Calculations on polar orthorhombic Hf₀.₅Zr₀.₅O₂ (space group Pca2_1) with 6.25% of the cations replaced by Al and 6.25% by Ta ((001) thin film, in-plane biaxial strain 0%, one Hf₁₄Zr₁₄Al₂Ta₂O₆₄ quasirandom supercell, homogeneous ferroelectric switching along the polar/spacer layer-exchange path) with HSE06 on r2SCAN+rVV10 geometries yield a theoretical band gap (at the transition state) of 5.4 eV.
With HSE06 on r2SCAN+rVV10 geometries, we obtain for nitrogen-doped t-HfO₂ (P42/nmc), anion-site dopant fraction 3.12%, compensating oxygen-vacancy fraction 1.56% of O sites (sharing the in-plane lattice of the polar phase's (001) film at 0% biaxial strain, in the orientation where its own energy is lowest, Hf₃₂O₆₁N₂ computational cell) (remark: not checked against measurements; the tetragonal cell is distorted, and is tetragonal only on average) a theoretical band gap (counting any defect levels) of 5.1 eV.